Simulation summary

According to DFT-r2SCAN, ZnAl2V2 (space group P-1) (remark: doubtful: the cell and its end members may not have kept one structure) has an enthalpy of mixing ΔH_mix from the C2/m end members V2Al3 and V2Zn3 of 32.5 meV/atom.